First-principles data

formula; symmetry; system; method; calculated band gap [eV]
monoclinic La2Rh2Zn; No. 15; (001) face, 3.8 Å thick film; HISS; 0.0
monoclinic Hg3TeSe2; No. 6; -; DFT-r2SCAN; 0.0
ZrMnGe2; P4/nmm; (101) surface, 10.4 Å film; DFT-PBEsol; 0.0
In3Ga2P3Sb2; Cm; (010) surface, 8.4 Å film; DFT-HSE06; 1.7